tetragonal Ga2TeSe2 (No. 109) was studied in r²SCAN+rVV10, harmonic, where its square root of the one-axis MSD of tellurium atoms at 298 K from vdW-corrected r²SCAN equals 0.1478 Å.
Within r²SCAN+rVV10, harmonic, tetragonal Sc5SiTe4 (No. 87) is found to have a square root of the one-axis MSD of tellurium atoms at 298 K from vdW-corrected r²SCAN of 0.0884 Å.